Calculated properties

InP (space group F-43m), ordered alloy with Sb on 1 of 8 P sites, neutral In8P7Sb cell of symmetry F-43m, in shear on (111) along [11-2], other stresses relaxed / r²SCAN / length of the most stretched In–Sb bond at 33.2% shear strain 2.836 Å / length of the most stretched In–Sb bond at 35% shear strain 2.868 Å